With r2SCAN, we obtain for Ni1 Ru1 in R-3m, rhombohedral ((0001) plane strained biaxially by +1.2%) a density of states within about 0.2 eV of the Fermi energy of 1.429 states/eV per atom, a Fermi-surface average of v_F of 3.218 10⁵ m/s, a strain-induced change in total energy of 6.007 meV per atom and a half-trace of the in-plane stress tensor (compression negative) of 6.561 GPa.